- orthorhombic SrHfO3 in Imma, orthorhombic: GGA-PBEsol (remark: doubtful) harmonic average of the effective mass of holes over crystal directions 2.246 m_0
- monoclinic CdMnSe2 in Cm, monoclinic: GGA-PBEsol (remark: doubtful) harmonic average of the effective mass of holes over crystal directions 0.403 m_0
- tetragonal SrMgS2 in P4/mmm, tetragonal: AM05 harmonic average of the effective mass of holes over crystal directions 0.446 m_0, shear modulus (VRH average) 38.14 GPa, polycrystalline Young's modulus (Hill) 94.03 GPa, elastic stiffness coefficient c11 107.2 GPa, elastic stiffness coefficient c12 44.12 GPa
- KLiTa2O6 in Pmm2: GGA-PBE (remark: doubtful) harmonic average of the effective mass of holes over crystal directions 1.686 m_0
- CdZnGa4O8 in F-43m: GGA-PBEsol (remark: doubtful) harmonic average of the effective mass of holes over crystal directions 2.063 m_0
- trigonal GeBi3SbTe7 in P3m1, trigonal: vdW-DF2 harmonic average of the effective mass of holes over crystal directions 0.086 m_0
- monoclinic PtBrCl in Cc, monoclinic: GGA-PBE (remark: doubtful) harmonic average of the effective mass of holes over crystal directions 1.742 m_0
- InAl3P2As2 in Pmm2, -1.6% uniaxial strain along [100]: r²SCAN harmonic average of the effective mass of holes over crystal directions 0.293 m_0, E_strain 2.198 meV atom⁻¹, uniaxial tensile stress (negative in compression) -1.928 GPa
- orthorhombic Sc3Al2GaN6 in Pmm2, orthorhombic, on the lattice of Sc3Al2InN6: vdW-DF2 harmonic average of the effective mass of holes over crystal directions 0.455 m_0
- BaSrTi2O6 in P4mm: GGA-PBEsol harmonic average of the effective mass of holes over crystal directions 1.272 m_0
- monoclinic ordered CdScIn0.5Ga0.5O4 in C2/m, monoclinic, -2% biaxial strain in the (010) plane: SCAN harmonic average of the effective mass of holes over crystal directions 1.450 m_0
- YScTa2O8 in P2, +0.8% biaxial strain in the (001) plane: GGA-PBE (remark: doubtful) harmonic average of the effective mass of holes over crystal directions 2.749 m_0
- tetragonal Sr2CaHf2O7 in I4mm, tetragonal, at 1.5 GPa: GGA-PBE harmonic average of the effective mass of holes over crystal directions 1.381 m_0
- monoclinic ordered Mg0.5Zn0.5SiN2 in Pc, monoclinic, -1% biaxial strain in the (001) plane: GGA-PBE harmonic average of the effective mass of holes over crystal directions 1.116 m_0, E_strain 2.352 meV atom⁻¹, mean in-plane stress σ_∥ (positive = tensile) -3.397 GPa
- GeS, sheet, on the lattice of GeSe: GGA-PBE harmonic average of the effective mass of holes over crystal directions 1.139 m_0
- wurtzite GaP in P63mc, +1.5% uniaxial strain along [1-100], other dimensions held: GGA-PBEsol harmonic average of the effective mass of holes over crystal directions 0.255 m_0, E_strain 2.026 meV atom⁻¹, uniaxial tensile stress (negative in compression) 2.353 GPa [measured: unstrained GaP (cubic, F-43m): hole mass 0.6 m_e]